Simulation summary

| Crystal | Space group | Case | Theory | Strain energy per atom [meV per atom] | Average in-plane stress (σ_xx + σ_yy)/2 (tensile > 0) [GPa] |
|---|---|---|---|---|---|
| YIn5AlN7 | R3m | +1% biaxial strain in the (0001) plane | GGA-PBEsol | 2.843 | 3.860 |
| Ta3Pd2 | No. 139 | biaxially strained by +3% in the (100) plane | PET-OMAD-S (machine-learned potential) | 14.37 | 4.827 |